DFT results

According to RPBE on rescaled r2SCAN geometries, the substitutional Mo-F pair (both on Cu sites) in copper [Fm-3m, #225] (108-site supercell, 4.14 Å apart, on lattice sites 3.57 Å apart, sharing no host neighbours) (remark: the same calculation in r2SCAN missed its lab check on indium's pairs in Cu and Ag) has a binding energy E$_{b}$ (positive values indicate an attractive interaction) of -0.025 eV.